cubic TiBaO3 [Pm-3m, cubic], -1.5% uniaxial strain parallel to [111] by r2SCAN → energy relative to the unstrained cell 3.184 meV/atom, uniaxial stress, positive in tension -4.987 GPa
cubic spinel In2CdO4, +1.6% biaxial strain parallel to (001) by PBE → energy relative to the unstrained cell 2.843 meV/atom, mean in-plane stress, positive in tension 2.068 GPa
orthorhombic Ga2SbAs [Pmm2, orthorhombic], -1% biaxial strain parallel to (001) by PBE → energy relative to the unstrained cell 1.605 meV/atom, mean in-plane stress, positive in tension -0.905 GPa
tetragonal SnF2 [P4_12_12, tetragonal], +0.8% uniaxial strain parallel to [100] by HSE06 (remark: doubtful: it includes the strain energy of another functional's geometry) → energy relative to the unstrained cell 0.207 meV/atom
orthorhombic TaY3O7 [Cmcm, orthorhombic], -2% biaxial strain parallel to (001) by PET-OMat-S (machine-learned potential) → energy relative to the unstrained cell 9.620 meV/atom, mean in-plane stress, positive in tension -5.867 GPa
monoclinic Zn2MgO3 [Cm, monoclinic], (100)-plane biaxial strain: +2.4%, cell clamped out of plane by PBEsol → energy relative to the unstrained cell 11.89 meV/atom, mean in-plane stress, positive in tension 6.689 GPa
cubic perovskite ZrBaO3, -2.4% uniaxial strain parallel to [110] by PBEsol → energy relative to the unstrained cell 6.590 meV/atom, uniaxial stress, positive in tension -5.834 GPa
rhombohedral ZrHfAl4C5 [R3m, rhombohedral], -1% biaxial strain parallel to (0001) by PET-MAD-S 1.6 (machine-learned potential) → energy relative to the unstrained cell 3.432 meV/atom, mean in-plane stress, positive in tension -4.743 GPa
orthorhombic CdCsClI2 [Pmmm, orthorhombic], (010)-plane biaxial strain: +1%, cell clamped out of plane by PBE → energy relative to the unstrained cell 0.709 meV/atom, mean in-plane stress, positive in tension 0.370 GPa
θ-Al2O3 [C2/m], +0.8% biaxial strain in the (001) plane by rigid-ion Morse (force field) → energy relative to the unstrained cell 1.228 meV/atom, mean in-plane stress, positive in tension 2.769 GPa
rhombohedral Ni3PtFe3 [R3m, rhombohedral], -1.2% biaxial strain parallel to (0001) by PET-OMat-S (machine-learned potential) → energy relative to the unstrained cell 0.607 meV/atom, mean in-plane stress, positive in tension -1.608 GPa
orthorhombic In2TeS [Fmmm, orthorhombic], -1.6% biaxial strain parallel to (001) by r2SCAN → energy relative to the unstrained cell 2.980 meV/atom, mean in-plane stress, positive in tension -0.994 GPa
orthorhombic Ge5Si3 [Pmm2, orthorhombic], uniaxially strained by +1.5% along [100], zero transverse strain by GFN1-xTB (tight binding) → energy relative to the unstrained cell 2.103 meV/atom, uniaxial stress, positive in tension 1.867 GPa
ZrSnS2Se2 [P2/m], +3% biaxial strain in the (100) plane, other dimensions held by PBE+D3(BJ) → energy relative to the unstrained cell 15.05 meV/atom, mean in-plane stress, positive in tension 3.442 GPa
orthorhombic Sn3SiO8 [Cmmm, orthorhombic], uniaxially strained by +3% along [001], zero transverse strain by PW91 → energy relative to the unstrained cell 12.45 meV/atom, uniaxial stress, positive in tension 10.89 GPa
high quartz (SiO2), +1% uniaxial strain parallel to [0001] by non-SCC DFTB (tight binding) → energy relative to the unstrained cell 0.399 meV/atom, uniaxial stress, positive in tension 0.994 GPa
monoclinic Zn3CdO4 [Cm, monoclinic], +1.2% biaxial strain parallel to (001) by PET-OMat-S (machine-learned potential) → energy relative to the unstrained cell 1.796 meV/atom, mean in-plane stress, positive in tension 1.754 GPa
rock-salt ZnO, +1% uniaxial strain parallel to [110] by PBEsol+D3 → energy relative to the unstrained cell 0.924 meV/atom, uniaxial stress, positive in tension 1.991 GPa
trigonal Ga6P2AsSb3 [P3m1, trigonal], +4.5% [0001]/[11-20] shear strain by PBEsol → energy relative to the unstrained cell 5.055 meV/atom, shear stress 1.460 GPa
monoclinic ZrO2 [P2_1/c, monoclinic], +2.4% uniaxial strain parallel to [100] by PBEsol → energy relative to the unstrained cell 4.170 meV/atom, uniaxial stress, positive in tension 5.184 GPa
orthorhombic PtMg2O4 [Imma, orthorhombic], -2.25% uniaxial strain parallel to [001] by PET-MAD-S 1.6 (machine-learned potential) → energy relative to the unstrained cell 1.586 meV/atom, uniaxial stress, positive in tension -1.909 GPa
10H-SiC [P3m1, trigonal], +2.4% uniaxial strain parallel to [1-100] by GFN1-xTB (tight binding) → energy relative to the unstrained cell 6.986 meV/atom, uniaxial stress, positive in tension 8.245 GPa
triclinic Sc3LuLa4O12 [P-1, triclinic], +3% [010]/[100] shear strain by r2SCAN → energy relative to the unstrained cell 3.122 meV/atom, shear stress 2.436 GPa
cubic AgYCs2F6 [Fm-3m, cubic], +1.5% biaxial strain parallel to (110) by PET-MAD-S 1.6 (machine-learned potential) → energy relative to the unstrained cell 1.495 meV/atom, mean in-plane stress, positive in tension 0.805 GPa